We ran DFT-PBEsol on Mg-site In (In<sub>Mg</sub>) in MgTiZn (P4/nmm) (1 in 8) and found that its substitution energy is -0.03 eV. When Cr-site W (W<sub>Cr</sub>) in Y<sub>2</sub>CrMoCSi<sub>2</sub> (Cm) (1 in 4) is calculated with vdW-DF-cx (remark: doubtful: it includes the strain energy of another functional's geometry), the substitution energy is 0.12 eV. When Ni-site Fe (Fe<sub>Ni</sub>) in Ni<sub>2</sub>Cu<sub>4</sub>Al<sub>9</sub> (P-3m1) (1 in 6) is calculated with DFT-r2SCAN, the substitution energy is 0.88 eV. We ran DFT-HSE06 on Sr-site La (La<sub>Sr</sub>) in Sr<sub>3</sub>Rh<sub>2</sub>Zn (R-3c) (1 in 12) and found that its substitution energy is -0.95 eV. We ran DFT-PBEsol on Rh substituting for Al in RuAl2 (I4/mmm) (1 in 18) and found that its substitution energy is 0.59 eV. We ran r2SCAN+rVV10 on Zn-site Fe (Fe<sub>Zn</sub>) (site 4 of 4) in HgZn<sub>2</sub>Se<sub>3</sub> (P3m1) (1 in 12) (remark: doubtful: the run may have ended in a false, metastable or unconverged electronic or spin state) and found that its substitution energy is 1.33 eV. When Au substituting for Cu in Ti2CuH2 (I4/mmm) (1 in 5) is calculated with optPBE-vdW, the substitution energy is -0.48 eV. When Ga-site Ge (Ge<sub>Ga</sub>) in TaNiGa (P31m) (1 in 9) is calculated with SG4 (remark: doubtful: it includes the strain energy of another functional's geometry), the substitution energy is 0.06 eV. We ran r2SCAN-L on Sn-site Ta (Ta<sub>Sn</sub>) (next to 4 S and 2 Se) in Nb<sub>2</sub>Sn<sub>3</sub>S<sub>6</sub>Se<sub>4</sub> (P1) (1 in 6) (remark: doubtful: it includes the strain energy of another functional's geometry) and found that its substitution energy is -1.59 eV. When Te-site Bi (Bi<sub>Te</sub>) (site 1 of 7) in Cd<sub>8</sub>SeTe<sub>7</sub> (P3m1) (1 in 21) is calculated with DFT-r2SCAN, the substitution energy is 2.12 eV. We ran DFT-r2SCAN on Al-site Zn (Zn<sub>Al</sub>) (12-fold site) in Pd<sub>5</sub>Al<sub>6</sub> (C2/m) (1 in 30) and found that its substitution energy is 0.51 eV. We ran MACE-MPA-0 (machine-learned potential) on Si-site Co (Co<sub>Si</sub>) in TaSi<sub>2</sub> (P3<sub>2</sub>12) (1 in 18) and found that its substitution energy is 0.81 eV.